Calculated properties

C17H15NO5 (P-1) by r²SCAN with spin–orbit coupling → valence spin splitting 0.00 meV, valence spin splitting coefficient α 0.00 eV Å, conduction spin splitting 0.00 meV, conduction spin splitting coefficient α 0.00 eV Å
CuInAt4 (I-4) by r²SCAN with spin–orbit coupling → valence spin splitting 3 meV, valence spin splitting coefficient α 0.20 eV Å, conduction spin splitting 50 meV, conduction spin splitting coefficient α 1.4 eV Å
Mg2(SeO3)F2 (Pnma) by r²SCAN with spin–orbit coupling → valence spin splitting 0.00 meV, valence spin splitting coefficient α 0.00 eV Å, conduction spin splitting 0.00 meV, conduction spin splitting coefficient α 0.00 eV Å
Zr6CCl14 (Cmce) by r²SCAN with spin–orbit coupling → valence spin splitting 0.00 meV, valence spin splitting coefficient α 0.00 eV Å, conduction spin splitting 0.00 meV, conduction spin splitting coefficient α 0.00 eV Å